IrCl(CO)3* → IrCl(CO)2* + CO* on Ir(111) precovered with 11.6 Al atoms/nm², lateral cell area: 1.03 nm² by harmonic transition-state theory on r2SCAN+rVV10//rev-vdW-DF2 (remark: the same calculation in rev-vdW-DF2 missed its lab check on clean surfaces' barriers; the surface itself rearranges; an adsorbed state may be short-lived; it may split as it lands; the search may have missed a lower arrangement of the layer; the path may rise further; only an estimate, as no saddle converged; may be too fast, as any rise to the separated fragments isn't counted; further bonds break past the saddle) -> log10(kf/s⁻¹) at 200 °C -11.7, log10(kf/s⁻¹) at 300 °C -7.5, log10(kf/s⁻¹) at 400 °C -4.5
CH3CH(CH3)OH(a) → CH3CH(CH2)OH(a) + H(a) on the Mo(110) surface with a preadsorbed bromine density of 5.3 atoms/nm², lateral cell area: 1.12 nm² by harmonic transition-state theory on rev-vdW-DF2 (remark: this method missed its lab check on clean surfaces' barriers; the layer rearranges into a higher form than its reference, and a lower one may exist; may be too fast, as any rise to the separated fragments isn't counted) -> log10(kf/s⁻¹) at 200 °C 4.7, log10(kf/s⁻¹) at 300 °C 6.1, log10(kf/s⁻¹) at 400 °C 7.0
elementary step CH2CCHCCH2* → CH2CCHCCH* + H* on the Al/Cu-terminated η2-CuAl(001) surface, with cell axes ordered b < c < a by harmonic transition-state theory on optB88-vdW//rev-vdW-DF2 (remark: the same calculation in rev-vdW-DF2 missed its lab check on barriers) -> log10(kf/s⁻¹) at 200 °C 0.0, log10(kf/s⁻¹) at 300 °C 2.3, log10(kf/s⁻¹) at 400 °C 4.0, log10 of the reverse rate coefficient in s⁻¹ per surface site at 300 °C, for unit coverages of the reacting species 5.1
splitting of surface-bound CH3CH2C into surface-bound CH3CHC and one hydrogen adatom on the silicon/titanium-terminated (131) face of C54 TiSi2 (a-axis shortest, c-axis longest) by harmonic transition-state theory on optB88-vdW//rev-vdW-DF2 (remark: the same calculation in rev-vdW-DF2 missed its lab check on barriers) -> log10(kf/s⁻¹) at 200 °C 7.3, log10(kf/s⁻¹) at 300 °C 8.4, log10(kf/s⁻¹) at 400 °C 9.2, log10 of the reverse rate coefficient in s⁻¹ per surface site at 300 °C, for unit coverages of the reacting species 9.0
the reaction Ru(CO)4* → Ru(CO)3* + CO* on Ru(0001) precovered with 3.9 CO per nm², 1.02 nm² cell by harmonic transition-state theory on optB88-vdW//rev-vdW-DF2 (remark: the same calculation in rev-vdW-DF2 missed its lab check on clean surfaces' barriers; a ligand is bound by another atom than usual; an adsorbed state may be short-lived; the barrier may be far too high, as the top wasn't joined to the reactant; no saddle, as the path falls straight to the products; may be too fast, as any rise to the separated fragments isn't counted) -> log10(kf/s⁻¹) at 200 °C 11.6, log10(kf/s⁻¹) at 300 °C 12.1, log10(kf/s⁻¹) at 400 °C 12.4
Hf(NH)F* → Hf(HF)N* on Hf/N-terminated HfN(100) by harmonic transition-state theory on optB88-vdW//rev-vdW-DF2 (remark: the same calculation in rev-vdW-DF2 missed its lab check on barriers; probably too high; no saddle, and the path may rise further; a reactant or product has no intact minimum) -> log10(kf/s⁻¹) at 200 °C -18.5, log10(kf/s⁻¹) at 300 °C -12.8, log10(kf/s⁻¹) at 400 °C -8.7
SiICH3* → SiCH3* + I* on the Si-terminated Mo5Si3(110) surface by harmonic transition-state theory on RPBE//rev-vdW-DF2 -> log10(kf/s⁻¹) at 200 °C 9.3, log10(kf/s⁻¹) at 300 °C 9.8, log10(kf/s⁻¹) at 400 °C 10.2, log10 of the reverse rate coefficient in s⁻¹ per surface site at 300 °C, for unit coverages of the reacting species 4.5
Al(CH3)Cl2* fragmentation step giving AlCl2* + CH3* on a RuAl(110) slab with an Al/Ru mixed termination by harmonic transition-state theory on RPBE//rev-vdW-DF2 -> log10(kf/s⁻¹) at 200 °C 8.8, log10(kf/s⁻¹) at 300 °C 9.4, log10(kf/s⁻¹) at 400 °C 9.8, log10 of the reverse rate coefficient in s⁻¹ per surface site at 300 °C, for unit coverages of the reacting species 10.4, log10 of the reactive sticking coefficient at 300 °C 0.0
the reaction Rh(acac)(cod)* → Rh(CH3C(O)CHC(CH2)O)(cod)* + H* on Rh(111) precovered with 4.5 C2H5 per nm², 1.57 nm² cell, acac: acetylacetonate, cod: 1,5-cyclooctadiene by harmonic transition-state theory on rev-vdW-DF2 (remark: this method missed its lab check on clean surfaces' barriers; may be too fast, as any rise to the separated fragments isn't counted) -> log10(kf/s⁻¹) at 200 °C 3.5, log10(kf/s⁻¹) at 300 °C 5.1, log10(kf/s⁻¹) at 400 °C 6.2, common logarithm of the reaction probability per surface collision from the gas phase at 300 °C, layer blocking not included -6.8
the reaction Cu(dmap)2* → Cu(dmap)* + dmap* on Al-terminated θ-CuAl2(001) precovered with 10.9 O per nm², 1.83 nm² cell, dmap: 1-dimethylamino-2-propoxide by harmonic transition-state theory on r2SCAN+rVV10//rev-vdW-DF2 (remark: the same calculation in rev-vdW-DF2 missed its lab check on clean surfaces' barriers; the surface itself rearranges; the layer rearranges into a higher form than its reference, and a lower one may exist; an adsorbed state may be short-lived; it may split as it lands; the layer has a lower arrangement that the search missed) -> log10(kf/s⁻¹) at 200 °C 5.3, log10(kf/s⁻¹) at 300 °C 6.4, log10(kf/s⁻¹) at 400 °C 7.1
the reaction Si3H8* → SiH3SiHSiH3* + H* on Si-terminated PtSi(011) (axes b < a < c) precovered with 3.8 CH2CHCH2 per nm², 1.58 nm² cell by harmonic transition-state theory on rev-vdW-DF2 (remark: this method missed its lab check on clean surfaces' barriers) -> log10(kf/s⁻¹) at 200 °C -1.3, log10(kf/s⁻¹) at 300 °C 0.9, log10(kf/s⁻¹) at 400 °C 2.4, log10 of the reverse rate coefficient in s⁻¹ per surface site at 300 °C, for unit coverages of the reacting species -1.8, common logarithm of the reaction probability per surface collision from the gas phase at 300 °C, layer blocking not included -11.9
W(CH3)6* → W(CH3)5* + CH3* on tetragonal WSi2(112) (Si-terminated) with 7.2 H/nm² preadsorbed, lateral cell area: 1.24 nm² by harmonic transition-state theory on r2SCAN+rVV10//rev-vdW-DF2 (remark: the same calculation in rev-vdW-DF2 missed its lab check on clean surfaces' barriers; may be too fast, as any rise to the separated fragments isn't counted) -> log10(kf/s⁻¹) at 200 °C 4.6, log10(kf/s⁻¹) at 300 °C 6.1, log10(kf/s⁻¹) at 400 °C 7.2
surface reaction SiH4* → SiH3* + H* on nickel-terminated δ-Ni2Si(100) (axes b < a < c) precovered with 13.4 silicon atoms/nm², lateral cell area: 1.05 nm² by harmonic transition-state theory on rev-vdW-DF2 (remark: this method missed its lab check on clean surfaces' barriers; the surface itself rearranges) -> log10(kf/s⁻¹) at 200 °C 5.8, log10(kf/s⁻¹) at 300 °C 6.7, log10(kf/s⁻¹) at 400 °C 7.4, log10 of the reverse rate coefficient in s⁻¹ per surface site at 300 °C, for unit coverages of the reacting species -3.1, log10 of the reactive sticking coefficient at 300 °C -4.7
dissociation of adsorbed H2O into adsorbed OH and adsorbed H on the Si-terminated (011) surface of IrSi (b < a < c setting) precovered with 15.3 Si per nm², lateral cell area: 1.57 nm² by harmonic transition-state theory on optB88-vdW//rev-vdW-DF2 (remark: the same calculation in rev-vdW-DF2 missed its lab check on clean surfaces' barriers; the surface itself rearranges; the layer is metastable) -> log10(kf/s⁻¹) at 200 °C 11.1, log10(kf/s⁻¹) at 300 °C 11.3, log10(kf/s⁻¹) at 400 °C 11.5, log10 of the reverse rate coefficient in s⁻¹ per surface site at 300 °C, for unit coverages of the reacting species -6.1
reaction Ni(CH2CHCH2)2* + H* → Ni(CH2CHCH2)* + CH3CHCH2* on Si-terminated NiSi2(111) precovered with 7.8 H per nm², lateral cell area: 1.15 nm² by harmonic transition-state theory on RPBE//rev-vdW-DF2 (remark: the layer rearranges into a higher form than its reference, and a lower one may exist; the barrier may be too low, as DFT didn't follow the whole path; DFT didn't follow the whole path; may be too fast, as any rise to the separated fragments isn't counted) -> log10 of the forward reaction rate per site in s⁻¹ at unit coverages and 200 °C 11.7, log10 of the forward reaction rate per site in s⁻¹ at unit coverages and 300 °C 12.2, log10 of the forward reaction rate per site in s⁻¹ at unit coverages and 400 °C 12.5
reaction CoCp(CO)2* → CoCp(CO)* + CO* on Co/Si-terminated CoSi(100) precovered with 14.1 Si per nm², lateral cell area: 1.56 nm² by harmonic transition-state theory on optB88-vdW//rev-vdW-DF2 (remark: the same calculation in rev-vdW-DF2 missed its lab check on clean surfaces' barriers; the surface itself rearranges; only an estimate, as no saddle converged; may be too fast, as any rise to the separated fragments isn't counted) -> log10(kf/s⁻¹) at 200 °C 11.5, log10(kf/s⁻¹) at 300 °C 11.7, log10(kf/s⁻¹) at 400 °C 11.8, log10 of the reactive sticking coefficient at 300 °C 0.0